At the r2SCAN+rVV10 level, Cu$_4$Ge$_3$Li$_7$MgSi (R3m) shows a magnetic moment of 0.00 μ_B/atom.